Computed values

| compound | space group | case | theory | remark | result |
|---|---|---|---|---|---|
| TlHCl | I4/mmm | - | PET-MAD-S 1.6 (machine-learned potential) | - | G_VRH 4.08 GPa; modulus of elasticity (Hill average) 9.04 GPa; stiffness matrix element C11 19.46 GPa; stiffness matrix element C12 9.64 GPa; stiffness matrix element C13 -3.83 GPa; stiffness matrix element C33 5.37 GPa |
| Hf₃BN₂ | Immm | biaxially strained by -0.75% in the (001) plane | CHGNet 0.3.0 (machine-learned potential) | without LO-TO splitting | maximum zone-center phonon frequency (no LO-TO splitting) 561 1/cm |
| HgI₂Cl | P1 | - | SCAN+rVV10 | doubtful | direction-averaged hole mass m_h (harmonic mean) 1.841 m_e |
| Ti₄O | Pm3̄m | - | LDA | - | volume per atom 13.5 Å^3/atom |
| TiSn₃O₈ | C222 | - | PBEsol | - | polycrystalline transverse sound velocity 2.974 km s⁻¹; Debye temperature from elastic wave velocities 421.5 K |
| CdGaSbSe | R3m | - | PET-OMat-S (machine-learned potential) | - | G_VRH 20.15 GPa; modulus of elasticity (Hill average) 52.17 GPa; stiffness matrix element C11 72.14 GPa; stiffness matrix element C12 28.35 GPa; stiffness matrix element C13 24.33 GPa; stiffness matrix element C33 83.20 GPa |
| wolframite-type gallium niobate | - | - | PET-MAD-S 1.6 (machine-learned potential) | - | G_VRH 76.33 GPa; modulus of elasticity (Hill average) 203.4 GPa; relative total energy (C2/m phase taken as zero) -13.69 meV per atom; Poisson's ratio (Hill) 0.333; longitudinal acoustic velocity (polycrystalline average) 7.169 km s⁻¹; polycrystalline transverse sound velocity 3.590 km s⁻¹ |
| LuZrSbO₆ | P312 | - | PBEsol | - | ΔH_f -2.69 eV per atom |
| Ti4STe7 | P3m1 | - | r²SCAN+rVV10 | - | ΔH_f -0.81 eV per atom |
| Sn3SbO4F3 | R3 | - | EV93 | - | ε_∞ (isotropic average) 4.102; long-wavelength refractive index n_∞ averaged over polarisation directions 2.025; Δn (n_e − n_o) 0.175 |
| VRuAuZn | F4̄3m | - | BLYP | - | DOS within ~0.2 eV of E_F 1.151 states/eV per atom; average Fermi velocity 2.305 10⁵ m/s; spin polarization near the Fermi level 37.64 %; highest spin moment of any atom 1.353 μB |
| Sn₃WSSe₇ | Pm | - | LDA | doubtful: it includes the strain energy of another functional's geometry | ΔH_f -0.26 eV per atom |